crystal; system; theory; remark; Bader effective charge of the P being attacked [e]; q_Bader(leaving O) [e]
glassy phosphosilicate network of composition Si32P4O74 with 0.125 P atoms per Si; reaction P-O + HCl → P-Cl + H-O of one molecule with one P-O bond, at one 1.58 Å bond picked for a low product, with the attacked P bonded to 4 O, and the leaving O to 1 P and 1 Si at an angle of 143° to the bond, before the molecule comes; r2SCAN+rVV10; the glass is a bond-switching model; 3.77; -1.61
borophosphosilicate glass with three B and two P to 14 Si (modelled as Si28B6P4O75); reaction P-O + NH3 → P-NH2 + H-O of one molecule with one P-O bond, at one 1.58 Å bond picked as typical, with the attacked P bonded to 4 O, and the leaving O to 1 B and 1 P at an angle of 140° to the bond, before the molecule comes; r2SCAN+rVV10; the glass is a bond-switching model; 3.77; -1.59